Mg2CuIn8 (space group P4/mmm) | r2SCAN | elastic constant C11 72.5 GPa | elastic constant C12 35.2 GPa | elastic constant C13 40.8 GPa | elastic constant C33 62.0 GPa | elastic constant C44 3.0 GPa | elastic constant C66 15.2 GPa
C30H34O2 (space group P-1) | r2SCAN+rVV10 | elastic constant C45 0.2 GPa | elastic constant C46 -0.8 GPa | elastic constant C56 -2.2 GPa
Sr4RhNbO8 (space group Cmmm) | r2SCAN | elastic constant C44 60.4 GPa | elastic constant C55 115 GPa | elastic constant C66 63.6 GPa
SrCa2 (space group Immm) | r2SCAN | elastic constant C44 14.4 GPa | elastic constant C55 3.7 GPa | elastic constant C66 15.2 GPa
Sr2Zn3Ga5 (space group Ibam) | r2SCAN | elastic constant C11 105 GPa | elastic constant C12 45.2 GPa | elastic constant C13 44.1 GPa | elastic constant C22 99.6 GPa | elastic constant C23 27.5 GPa | elastic constant C33 99.6 GPa
LiB (space group P6_3/mmc) | r2SCAN | elastic constant C11 108 GPa | elastic constant C12 38.2 GPa | elastic constant C13 -26.9 GPa | elastic constant C33 576 GPa | elastic constant C44 3.4 GPa
Sr3Ni2O5 (space group Immm) | r2SCAN+U | elastic constant C44 87.9 GPa | elastic constant C55 55.0 GPa | elastic constant C66 63.4 GPa
LaRh3P2 (space group C2/m) | r2SCAN | elastic constant C44 73.0 GPa | elastic constant C55 76.6 GPa | elastic constant C66 92.0 GPa | elastic constant C15 17.1 GPa | elastic constant C25 -12.5 GPa | elastic constant C35 -19.2 GPa
C8H13NO2 (space group P2_1) | r2SCAN+rVV10 | elastic constant C46 -2.7 GPa
Ti4Ta4W3 (space group C2/m) | r2SCAN | elastic constant C11 276 GPa | elastic constant C12 148 GPa | elastic constant C13 133 GPa | elastic constant C22 280 GPa | elastic constant C23 138 GPa | elastic constant C33 283 GPa
C24H22O4 (space group P-1) | r2SCAN+rVV10 | elastic constant C45 2.3 GPa | elastic constant C46 6.8 GPa | elastic constant C56 -1.5 GPa
La2NiPd3Ga2 (space group P3m1) | r2SCAN | elastic constant C11 158 GPa | elastic constant C12 79.1 GPa | elastic constant C13 63.0 GPa | elastic constant C33 108 GPa | elastic constant C44 24.7 GPa | elastic constant C14 2.4 GPa